With GGA-PBEsol, we obtain for a Ti-for-vanadium substitution (Ti_V) in A15 SnV3 (1 in 24) a N(E) within ~0.4 eV of E_F of 1.364 states/eV per atom.
With r2SCAN meta-GGA, we obtain for a Pb-for-Al substitution (Pb_Al) in cubic Al3Fe5 in No. 229 (1 in 12) (remark: doubtful: the cells may differ in a second way, such as a distortion that only some of them made, so their differences needn't come from the stated change) a N(E) within ~0.4 eV of E_F of 0.658 states/eV per atom, a spin polarization near the Fermi level of -46.42 %, a net magnetic moment of the simulation cell (spin only) of 48.46 μ_B and a highest spin moment of any atom of 2.779 μ_B.
With HSE06 hybrid DFT, we obtain for Co substituting for Pd in Fe3PtPdNi3 in P4mm (1 in 4) a N(E) within ~0.4 eV of E_F of 0.360 states/eV per atom, a spin polarization near the Fermi level of -52.02 %, a net magnetic moment of the simulation cell (spin only) of 51.74 μ_B and a highest spin moment of any atom of 3.442 μ_B.
With MS1, we obtain for a neutral S vacancy (next to 2 Ta and 1 W) in TaWS4 in Pmmn (24-atom cell) a N(E) within ~0.4 eV of E_F of 0.359 states/eV per atom.
Calculations on tetragonal Sn4NiPd in No. 123 with mBEEF yield a N(E) within ~0.4 eV of E_F of 0.404 states/eV per atom.
With r²SCAN+SOC, we obtain for Te substituting for Sb in In5NAs3Sb in R3m (1 in 4) a N(E) within ~0.4 eV of E_F of 0.073 states/eV per atom.
With GGA-PBEsol, we obtain for an Al-for-Ge substitution (Al_Ge) in tetragonal ordered Hf2Sn0.5Ge0.5 in No. 124 (25% Al) a N(E) within ~0.4 eV of E_F of 0.569 states/eV per atom.
Calculations on an Au-for-Co substitution (Au_Co) (site 5 of 6) in hexagonal Co11Ir3 in No. 187 (9.09% Au) with r2SCAN meta-GGA yield a N(E) within ~0.4 eV of E_F of 0.890 states/eV per atom, a spin polarization near the Fermi level of -44.90 %, a net magnetic moment of the simulation cell (spin only) of 20.08 μ_B and a highest spin moment of any atom of 2.034 μ_B.
Calculations on a neutral Ca vacancy (V_Ca) in tetragonal Cu4PdCa2Ge3 in No. 115 (30-atom cell) with r2SCAN meta-GGA yield a N(E) within ~0.4 eV of E_F of 0.406 states/eV per atom.
Calculations on a neutral Sc-on-Ru antisite defect (Sc_Ru) in tetragonal Al2RuSc3 in No. 123 (24-atom cell) with HSE03 yield a N(E) within ~0.4 eV of E_F of 0.358 states/eV per atom.
Calculations on an Al-for-Ga substitution (Al_Ga) (6-fold site) in orthorhombic Ga3Ir2Ba in No. 63 (1 in 12) with GGA-PBEsol yield a N(E) within ~0.4 eV of E_F of 0.438 states/eV per atom.
Calculations on monoclinic TaSn2TiS8 in No. 10 with HSE06+D3(BJ) yield a N(E) within ~0.4 eV of E_F of 0.157 states/eV per atom.
Calculations on Mg7In in Fm-3m with HSE12 (remark: doubtful) yield a N(E) within ~0.4 eV of E_F of 0.335 states/eV per atom.
Calculations on a neutral Mo vacancy (site 3 of 3) in Mo7Ag in P4/mmm (32-atom cell) with r2SCAN meta-GGA yield a N(E) within ~0.4 eV of E_F of 0.831 states/eV per atom.
Calculations on a Ga-for-B substitution (Ga_B) (9-fold site) in orthorhombic MoV2B4 in No. 71 (1 in 20) with HSE06 hybrid DFT yield a N(E) within ~0.4 eV of E_F of 0.313 states/eV per atom.
Calculations on tetragonal SnMnSr3O7 in No. 107 with BEEF-vdW (remark: not the ground state) yield a N(E) within ~0.4 eV of E_F of 0.335 states/eV per atom, a spin polarization near the Fermi level of 50.04 % and a highest spin moment of any atom of 2.688 μ_B.
Calculations on a neutral Mn vacancy (V_Mn) in tetragonal AlAu5Mn in No. 123 (28-atom cell) with r²SCAN+rVV10 yield a N(E) within ~0.4 eV of E_F of 0.298 states/eV per atom, a spin polarization near the Fermi level of -2.44 %, a net magnetic moment of the simulation cell (spin only) of 4.722 μ_B and a highest spin moment of any atom of 4.511 μ_B.
With r2SCAN meta-GGA, we obtain for tetragonal AgSrO2 in No. 123 a N(E) within ~0.4 eV of E_F of 0.151 states/eV per atom.
With HSE06 hybrid DFT, we obtain for a neutral Mg vacancy (V_Mg) (site 1 of 2) in rhombohedral TiTa3Mg4N8 in No. 166 (32-atom cell) a N(E) within ~0.4 eV of E_F of 0.188 states/eV per atom.
Calculations on SrNiAl2 in R3m with HSE06 hybrid DFT yield a N(E) within ~0.4 eV of E_F of 0.463 states/eV per atom.
With HSE06 hybrid DFT, we obtain for tetragonal PdTa in No. 123 a N(E) within ~0.4 eV of E_F of 0.584 states/eV per atom.
With r²SCAN+SOC, we obtain for a neutral Al self-interstitial (Al_i) in tetragonal AlIn2Zr in No. 139 (36-atom cell) a N(E) within ~0.4 eV of E_F of 0.258 states/eV per atom.
Calculations on orthorhombic NiCoCa2N2 in No. 47 with r2SCAN meta-GGA (remark: doubtful: the cells may be in different spin or electronic states, so their differences needn't come from the stated change) yield a N(E) within ~0.4 eV of E_F of 0.541 states/eV per atom.
With GGA-PBEsol, we obtain for Hf6ZrTiN2 in Fm-3m a N(E) within ~0.4 eV of E_F of 0.876 states/eV per atom, a G_VRH of 88.57 GPa, a polycrystalline Young's modulus (Hill) of 223.7 GPa, a maximum zone-centre vibrational frequency of the computational cell of 549.8 1/cm, an excess enthalpy over a mechanical mixture of Pm-3m Hf3ZrN and Pm-3m Hf3TiN of 7.872 meV per atom and an isotropic Poisson ratio (VRH) of 0.263.